Computed values

calcium palladium arsenide (Ca2PdAs2) (space group C2/m)
functional: r2SCAN meta-GGA
modulus of rigidity (G): 32.0 GPa
Young's modulus E: 82.0 GPa
transverse contraction ratio: 0.28
density: 5.00 g/cm^3
B: 59.0 GPa
universal elastic anisotropy index: 0.66

layered Li2MnO3 (space group C2/m)
functional: r²SCAN+U
modulus of rigidity (G): 91.3 GPa
Young's modulus E: 221 GPa
transverse contraction ratio: 0.21
density: 3.93 g/cm^3
B: 125 GPa
universal elastic anisotropy index: 0.66
expt.: density = 3.9 g/cm³ (monoclinic)

Mg8In2Ga intermetallic (space group C2/m)
functional: r2SCAN meta-GGA
modulus of rigidity (G): 20.4 GPa
Young's modulus E: 53.1 GPa
transverse contraction ratio: 0.30
density: 3.43 g/cm^3
B: 44.7 GPa
universal elastic anisotropy index: 0.12

hafnium aluminum carbide (Hf2AlC) (space group R-3m)
functional: r2SCAN meta-GGA
modulus of rigidity (G): 101 GPa
Young's modulus E: 244 GPa
transverse contraction ratio: 0.21
density: 9.95 g/cm^3
B: 140 GPa
universal elastic anisotropy index: 0.65
expt.: Hf2AlC (P63/mmc): density = 9.94 g/cm³ (theoretical density from lattice parameters)

Rb3(B12H12)Br (space group R-3m)
functional: r2SCAN meta-GGA
modulus of rigidity (G): 10.9 GPa
Young's modulus E: 26.9 GPa
transverse contraction ratio: 0.23
density: 2.33 g/cm^3
B: 16.7 GPa
universal elastic anisotropy index: 0.31

α-dizirconium oxide phosphate
functional: r2SCAN meta-GGA
modulus of rigidity (G): 49.6 GPa
Young's modulus E: 125 GPa
transverse contraction ratio: 0.26
density: 3.72 g/cm^3
B: 64.9 GPa
universal elastic anisotropy index: 2.6

hafnium zirconium phosphide (HfZrP2) (space group P-6m2)
functional: r2SCAN meta-GGA
modulus of rigidity (G): 88.0 GPa
Young's modulus E: 220 GPa
transverse contraction ratio: 0.25
density: 7.51 g/cm^3
B: 147 GPa
universal elastic anisotropy index: 0.61

titanium niobium oxide (TiNb2O6) (space group C2)
functional: r²SCAN+U
modulus of rigidity (G): 83.7 GPa
Young's modulus E: 221 GPa
transverse contraction ratio: 0.32
density: 5.39 g/cm^3
B: 204 GPa
universal elastic anisotropy index: 0.35

cubic dirubidium selenide
functional: r²SCAN+rVV10
modulus of rigidity (G): 6.5 GPa
Young's modulus E: 17.3 GPa
transverse contraction ratio: 0.32
density: 3.27 g/cm^3
B: 16.4 GPa
universal elastic anisotropy index: 0.12
expt.: density = 3.22 g/cm³

barium nickel phosphide (BaNi4P2) (space group R-3m)
functional: r2SCAN meta-GGA
modulus of rigidity (G): 29.0 GPa
Young's modulus E: 80.5 GPa
transverse contraction ratio: 0.39
density: 6.77 g/cm^3
B: 120 GPa
universal elastic anisotropy index: 31

FeNi6Cu intermetallic (space group P4/mmm)
functional: r2SCAN meta-GGA
modulus of rigidity (G): 95.7 GPa
Young's modulus E: 249 GPa
transverse contraction ratio: 0.30
density: 9.10 g/cm^3
B: 209 GPa
universal elastic anisotropy index: 1.1

Ti4SbPN2 (space group P-6m2)
functional: r2SCAN meta-GGA
modulus of rigidity (G): 70.3 GPa
Young's modulus E: 186 GPa
transverse contraction ratio: 0.32
density: 5.81 g/cm^3
B: 177 GPa
universal elastic anisotropy index: 1.5

Mn5Co4Ru intermetallic (space group P4/mmm)
functional: r2SCAN meta-GGA
modulus of rigidity (G): 112 GPa
Young's modulus E: 284 GPa
transverse contraction ratio: 0.26
density: 8.54 g/cm^3
B: 200 GPa
universal elastic anisotropy index: 0.39

In6GaSn intermetallic (space group P-1)
functional: r2SCAN meta-GGA
modulus of rigidity (G): 9.6 GPa
Young's modulus E: 26.7 GPa
transverse contraction ratio: 0.40
density: 7.03 g/cm^3
B: 43.0 GPa
universal elastic anisotropy index: 4.1

dysprosium platinum germanide (DyPtGe2) (space group Immm)
functional: r2SCAN meta-GGA
modulus of rigidity (G): 58.8 GPa
Young's modulus E: 152 GPa
transverse contraction ratio: 0.30
density: 10.9 g/cm^3
B: 125 GPa
universal elastic anisotropy index: 0.45

silver platinum telluride (AgPtTe4) (space group P2/m)
functional: r²SCAN+rVV10
modulus of rigidity (G): 27.8 GPa
Young's modulus E: 70.5 GPa
transverse contraction ratio: 0.27
density: 8.69 g/cm^3
B: 48.3 GPa
universal elastic anisotropy index: 1.3

SrNiIrAl5 intermetallic (space group Imm2)
functional: r2SCAN meta-GGA
modulus of rigidity (G): 50.7 GPa
Young's modulus E: 126 GPa
transverse contraction ratio: 0.24
density: 5.39 g/cm^3
B: 78.1 GPa
universal elastic anisotropy index: 0.37

87R-carborundum
functional: r2SCAN meta-GGA
modulus of rigidity (G): 203 GPa
Young's modulus E: 469 GPa
transverse contraction ratio: 0.16
density: 3.22 g/cm^3
B: 228 GPa
universal elastic anisotropy index: 0.12
expt.: SiC (3C, F-43m): bulk modulus = 227 GPa (Raman); SiC (phase not stated): Young's modulus = 430 GPa, Poisson's ratio = 0.14 (ceramic), density = 3.21 g/cm³ (300 K); SiC (α, P63mc): shear modulus = 177 GPa (ceramic, sintered)

Y7Al (space group Fm-3m)
functional: r2SCAN meta-GGA
modulus of rigidity (G): 24.5 GPa
Young's modulus E: 61.7 GPa
transverse contraction ratio: 0.26
density: 4.38 g/cm^3
B: 42.4 GPa
universal elastic anisotropy index: 1.5

yttrium ruthenium silicide (YRuSi3) (space group I4mm)
functional: r2SCAN meta-GGA
modulus of rigidity (G): 57.9 GPa
Young's modulus E: 151 GPa
transverse contraction ratio: 0.31
density: 5.37 g/cm^3
B: 129 GPa
universal elastic anisotropy index: 0.09

yttrium diselenide (space group P21/c)
functional: r2SCAN meta-GGA
modulus of rigidity (G): 41.8 GPa
Young's modulus E: 106 GPa
transverse contraction ratio: 0.26
density: 5.87 g/cm^3
B: 74.0 GPa
universal elastic anisotropy index: 0.46

Sb3TeSe3 (space group I-43m)
functional: r²SCAN+rVV10
modulus of rigidity (G): 11.5 GPa
Young's modulus E: 30.8 GPa
transverse contraction ratio: 0.34
density: 5.93 g/cm^3
B: 31.6 GPa
universal elastic anisotropy index: 0.68

calcium scandium rhodium oxide (Ca3ScRhO6) (space group R-3c)
functional: r2SCAN meta-GGA
modulus of rigidity (G): 67.1 GPa
Young's modulus E: 172 GPa
transverse contraction ratio: 0.28
density: 4.54 g/cm^3
B: 132 GPa
universal elastic anisotropy index: 0.52

strontium yttrium telluride (SrY5Te6) (space group C2/m)
functional: r²SCAN+rVV10
modulus of rigidity (G): 28.3 GPa
Young's modulus E: 73.8 GPa
transverse contraction ratio: 0.30
density: 6.00 g/cm^3
B: 62.4 GPa
universal elastic anisotropy index: 4.2

tungsten platinum silicide (WPt2Si3) (space group Pmc21)
functional: r2SCAN meta-GGA
modulus of rigidity (G): 106 GPa
Young's modulus E: 273 GPa
transverse contraction ratio: 0.29
density: 12.4 g/cm^3
B: 216 GPa
universal elastic anisotropy index: 0.38

Ca2Fe3B5 (space group C2)
functional: r2SCAN meta-GGA
modulus of rigidity (G): 68.9 GPa
Young's modulus E: 174 GPa
transverse contraction ratio: 0.26
density: 4.15 g/cm^3
B: 117 GPa
universal elastic anisotropy index: 2.0

YBi(AsO4)2 (space group I-4m2)
functional: r2SCAN meta-GGA
modulus of rigidity (G): 47.8 GPa
Young's modulus E: 128 GPa
transverse contraction ratio: 0.34
density: 5.83 g/cm^3
B: 127 GPa
universal elastic anisotropy index: 3.1

strontium nickel boride (Sr3Ni7B2) (space group R-3m)
functional: r2SCAN meta-GGA
modulus of rigidity (G): 46.1 GPa
Young's modulus E: 119 GPa
transverse contraction ratio: 0.29
density: 6.68 g/cm^3
B: 96.4 GPa
universal elastic anisotropy index: 0.21

hafnium indium aluminum carbide (Hf4InAlC2) (space group P-6m2)
functional: r2SCAN meta-GGA
modulus of rigidity (G): 107 GPa
Young's modulus E: 257 GPa
transverse contraction ratio: 0.20
density: 10.7 g/cm^3
B: 142 GPa
universal elastic anisotropy index: 0.03

LaPdZn3 intermetallic (space group Cmcm)
functional: r2SCAN meta-GGA
modulus of rigidity (G): 22.0 GPa
Young's modulus E: 60.8 GPa
transverse contraction ratio: 0.38
density: 7.54 g/cm^3
B: 82.4 GPa
universal elastic anisotropy index: 3.0

Pb2TiO(SeO3)2ClF (space group P21)
functional: r2SCAN meta-GGA
modulus of rigidity (G): 25.4 GPa
Young's modulus E: 63.4 GPa
transverse contraction ratio: 0.25
density: 5.79 g/cm^3
B: 40.2 GPa
universal elastic anisotropy index: 0.84
expt.: density = 5.867 g/cm³ (monoclinic, calculated from X-ray cell)

ScMg5In2 (space group Amm2)
functional: r2SCAN meta-GGA
modulus of rigidity (G): 18.9 GPa
Young's modulus E: 50.3 GPa
transverse contraction ratio: 0.33
density: 3.72 g/cm^3
B: 49.9 GPa
universal elastic anisotropy index: 1.5